Task: estimate the DFT-r2SCAN result for monoclinic La4Fe4AlGa (C2, no. 5).
Answer: computed E_g 0.00 eV